Calculations on oxygen on a monolayer of Tc on Pt(111) at -3% strain with r2SCAN (VASP, four layers) yield a O adsorption energy at 1/4 ML of -3.67 eV and a upright O vibration at 1/4 ML of 508 cm⁻¹. Calculations on atomic oxygen on a -4.5% strained Co(0001) surface with the mean of r2SCAN and BEEF-vdW yield a O adsorption energy at 1/4 ML of -2.33 eV, a O adsorption energy from 1/4 to 1/2 ML of -1.28 eV, a O adsorption energy from 1/2 to 1 ML of -0.17 eV, a change in work function at 1/4 ML of 0.90 eV, a upright O vibration at 1/4 ML of 537 cm⁻¹ and an energy of swapping the top two layers under oxygen of 0.00 eV/atom. With r2SCAN (VASP, four layers), we obtain for O adsorbed on monolayer Ru on Rh(111) a O adsorption energy at 1/4 ML of -3.02 eV and a upright O vibration at 1/4 ML of 503 cm⁻¹. With HSE06 (our DFT code, free layers: 4, layers: 7), we obtain for atomic oxygen on a -2% strained W(110) surface a O adsorption energy at 1/4 ML of -4.12 eV, a O adsorption energy from 1/4 to 1/2 ML of -4.08 eV and a change in work function at 1/4 ML of -0.05 eV. With RPA (VASP, k points: 20), we obtain for the +1%-strained Co(1 ML)/Ni(111) surface with adsorbed oxygen a O adsorption energy at 1/4 ML of -2.59 eV. With the mean of r2SCAN and BEEF-vdW, we obtain for oxygen on Ir(111) at +3% strain a O adsorption energy at 1/4 ML of -1.86 eV, a O adsorption energy from 1/4 to 1/2 ML of -1.42 eV, a O adsorption energy from 1/2 to 1 ML of -0.79 eV, a change in work function at 1/4 ML of 0.06 eV, a upright O vibration at 1/4 ML of 428 cm⁻¹ and an energy of swapping the top two layers under oxygen of 0.00 eV/atom. With RPA (VASP, free layers: 2, layers: 4), we obtain for oxygen on a monolayer of Cu on Rh on Cu(111) at +1% strain a O adsorption energy at 1/4 ML of -1.95 eV and a O adsorption energy from 1/4 to 1/2 ML of -0.25 eV. With r2SCAN (VASP, four layers), we obtain for O on V(110) a O adsorption energy at 1/4 ML of -5.41 eV and a change in work function at 1/4 ML of -0.28 eV.